Calculated properties

| Compound | System | Theory | Remark | Result |
|---|---|---|---|---|
| bare Cu(111) | RuO4 adsorbed on a full inhibitor layer of 1-octanethiol (bound by OctSH → C8H17S* + ½ H2; 6.1 per nm²), less one molecule per cell,, 1.48 nm² cell, gas at 10 Pa | transition-state theory on optB88-vdW//r2SCAN+rVV10 | not checked against measurements; with estimated vibrations | log10(equilibrium coverage) of the molecularly adsorbed species at 250 °C, as a fraction of sites and with reactions neglected 0.0 |
| W(110) (clean surface) | tricarbonyl(trimethylenemethane)ruthenium adsorbed on a full inhibitor layer of aniline (bound by aniline → C6H6N* + ½ H2; 2.7 per nm²), less one molecule per cell,, 1.48 nm² cell | transition-state theory on optB88-vdW//r2SCAN+rVV10 | not checked against measurements; with estimated vibrations | kB T² d ln k_des/dT for molecular desorption at 250 °C 2.73 eV; log10 of the molecular desorption rate constant in s⁻¹ at 150 °C -12.2; log10 of the molecular desorption rate constant in s⁻¹ at 250 °C -6.0; log10 of the molecular desorption rate constant in s⁻¹ at 350 °C -1.8 |